Calculated properties

r2SCAN+rVV10 run on MoO₂(100) (P4₂/mnm) on a TaTe₄(100) (P4/mcc) substrate finished: interface separation energy = 0.34 J/m^2, shortest interatomic distance across the interface = 2.87 Å, contact potential difference (CPD) = 1.40 eV
r2SCAN+rVV10 run on Pm-3m FeRh(110) on P42/mnm MgF2(110) (remark: this method failed a lab check: work of separation) finished: interface separation energy = 0.67 J/m^2
r2SCAN+rVV10 run on LiGa(110) (Fd-3m) on a LaAlO₃(11-20) (R-3c) substrate (remark: this method failed a lab check: work of separation) finished: interface separation energy = 1.22 J/m^2
r2SCAN+rVV10 run on MoO₃(100) (Pnma) on a SrCuAs(10-10) (P6₃/mmc) substrate finished: interface separation energy = 1.17 J/m^2, shortest interatomic distance across the interface = 1.89 Å, interfacial dipole energy = 3.15 eV
r2SCAN+rVV10 run on AlSb(110) (F-43m) on a CdSe(110) (F-43m) substrate, coincidence cell 2 finished: interface separation work (W_sep) = 0.60 J/m^2, shortest interatomic distance across the interface = 2.43 Å, dipole at the interface = -0.04 eV
r2SCAN+rVV10 run on Fm-3m Ag(100) on Pnma CaSc2O4(001) (remark: this method failed a lab check: work of separation) finished: interface separation energy = 1.01 J/m^2
r2SCAN+rVV10 run on P42/mnm TiO2(100) on Fddd RuAl2(111) finished: interface separation energy = 1.58 J/m^2, shortest interatomic distance across the interface = 1.76 Å, interfacial dipole energy = 0.76 eV
r2SCAN+rVV10 run on Ta(110) (Im-3m) on a RbNdO₂(0001) (R-3m) substrate (remark: this method failed a lab check: work of separation) finished: interface separation energy = 0.41 J/m^2
r2SCAN+rVV10 run on Ni₃Si(100) (Pm-3m) on a ZrO₂(001) (P4₂/nmc) substrate (remark: this method failed a lab check: work of separation) finished: interface separation energy = 2.00 J/m^2
r2SCAN+rVV10 run on RuSi(100) (P2₁3) on a BaMg₂Bi₂(10-11) (P-3m1) substrate finished: interface separation energy = 1.58 J/m^2, shortest interatomic distance across the interface = 2.68 Å, interfacial dipole energy = 1.04 eV
r2SCAN+rVV10 run on Nb₃Pt(110) (Pm-3n) on an Y₂O₃(110) (Ia-3) substrate (remark: this method failed a lab check: work of separation) finished: interface separation energy = 2.07 J/m^2
r2SCAN+rVV10 run on BaAgP(10-12) (P6₃/mmc) on an InAs(110) (F-43m) substrate finished: interface separation energy = 1.15 J/m^2, shortest interatomic distance across the interface = 2.55 Å, interfacial dipole energy = -1.41 eV
r2SCAN+rVV10 run on P4/mmm MnAl(001) on Pca21 PtGeSe(010) (remark: this method failed a lab check: work of separation) finished: interface separation energy = 2.38 J/m^2
r2SCAN+rVV10 run on CuPd(110)/LaB₆(111) stack finished: work of interfacial separation per unit area = 2.51 J/m^2, effective work of adhesion min(W_sep, 2γ_metal) = 2.51 J/m^2, equilibrium contact angle = 73 degrees, equilibrium interface separation deq = 1.68 Å
r2SCAN+rVV10 run on Bi(01-12) (R-3m) on a LuPd(110) (Pm-3m) substrate finished: interface separation energy = 1.54 J/m^2, shortest interatomic distance across the interface = 3.03 Å, contact potential difference (CPD) = 0.50 eV
r2SCAN+rVV10 run on Fe(110) on Sn-ended Zr2SnC(0001) (211 MAX structure) finished: work of interfacial separation per unit area = 3.51 J/m^2, effective work of adhesion min(W_sep, 2γ_metal) = 3.51 J/m^2, equilibrium contact angle = 76 degrees, equilibrium interface separation deq = 2.27 Å
r2SCAN+rVV10 run on Fm-3m CaF2(110) on Pm-3m LaAlO3(110) finished: interface separation energy = 1.18 J/m^2, shortest interatomic distance across the interface = 2.22 Å, interfacial dipole energy = -1.47 eV
r2SCAN+rVV10 run on Nb(100) (Im-3m) on a GeTe(100) (Fm-3m) substrate (remark: this method failed a lab check: work of separation) finished: interface separation energy = 3.44 J/m^2
r2SCAN+rVV10 run on TaN(10-11) (P-6m2) on a NaErS₂(10-14) (R-3m) substrate (remark: this method failed a lab check: work of separation) finished: interface separation energy = 2.36 J/m^2
r2SCAN+rVV10 run on Pnma Cr3C2(001) on Fm-3m CaO(100) (remark: this method failed a lab check: work of separation) finished: interface separation energy = 1.08 J/m^2
r2SCAN+rVV10 run on Cu₃AsS₄(010) (Pmn2₁) on a V₂O₅(001) (P2₁/m) substrate finished: interface separation energy = 0.66 J/m^2, shortest interatomic distance across the interface = 1.95 Å, interfacial dipole energy = -2.26 eV
r2SCAN+rVV10 run on SrAu₂O₄(100) (I4₁/a) on a ZnGa₂O₄(111) (Fd-3m) substrate finished: interface separation energy = 2.01 J/m^2, shortest interatomic distance across the interface = 1.83 Å, interfacial dipole energy = 1.09 eV
r2SCAN+rVV10 run on AgInS₂(101) (I-42d) on a CdGeAs₂(101) (I-42d) substrate, coincidence cell 2 finished: interface separation work (W_sep) = 0.64 J/m^2, shortest interatomic distance across the interface = 2.56 Å, dipole at the interface = 1.04 eV
r2SCAN+rVV10 run on Sn(110) (I4₁/amd) on a FeB(210) (Pnma) substrate finished: interface separation energy = 1.73 J/m^2, shortest interatomic distance across the interface = 2.45 Å, contact potential difference (CPD) = -0.52 eV